{"compound": "reaction Al(N(CH3)2)* + H* → Al* + HN(CH3)2* on Al-terminated θ-CuAl2(001)", "method": "rev-vdW-DF2", "remark": "the saddle is only one stage's, and another may be higher; DFT didn't follow the whole path", "Al-N distance in the transition state (breaking bond) [Å]": 1.92, "N-H distance in the transition state (forming bond) [Å]": 1.51, "magnitude of the transition state's imaginary frequency (rigid slab) [cm-1]": 1124, "net Bader charge on the adsorbate in the transition state [e]": -0.13, "zero-point correction to the forward barrier [eV]": -0.06}
{"compound": "Ba", "space_group": "Cmcm", "system": "r2SCAN structure, axes a < c < b", "method": "GGA-PBEsol", "remark": "the structure isn't fully relaxed; the lattice has imaginary phonons at 295 K in one or more functionals", "ballistic conductance per area (across the (001) plane) [×10¹⁵ S/m²]": 0.214, "ballistic conductance per area (across the (100) plane) [×10¹⁵ S/m²]": 0.230, "ballistic conductance per area (across the (010) plane) [×10¹⁵ S/m²]": 0.212, "ballistic conductance per area (across the (110) plane) [×10¹⁵ S/m²]": 0.226, "ballistic conductance per area (across the (101) plane) [×10¹⁵ S/m²]": 0.240, "ballistic conductance per area (across the (011) plane) [×10¹⁵ S/m²]": 0.229}